Compound, System, Method, Remark, Activation energy [eV]
low-cristobalite SiO₂(101) with 4.9 single silanol groups per square nanometre, "reaction O-Sn(NMe2)3* → O-Sn(NMe2)(NMeCH2)* + HNMe2 (hydrogen transfer between ligands; following O-H* + Sn(NMe2)4 → O-Sn(NMe2)3* + HNMe2; the grafted Sn is bonded to one O of the surface), 1.63 nm² surface cell", RPBE//r²SCAN+rVV10, not checked against measurements; a lower path may exist, 2.14